With r2SCAN+D4, we obtain for monoclinic As2Te3 a shear modulus of 17 GPa and a Young's modulus of 41 GPa. With r2SCAN+rVV10, we obtain for KAlTe2 (I4/mcm) a shear modulus of 16 GPa and a Young's modulus of 39 GPa. Calculations on hexagonal Co-Al compound Co2Al5 (P63/mmc) with r2SCAN meta-GGA yield a shear modulus of 94.8 GPa and a Young's modulus of 232 GPa. With r2SCAN+rVV10, we obtain for tetragonal lithium technetium oxide LiTcO4 (I-4) a shear modulus of 2 GPa and a Young's modulus of 4 GPa.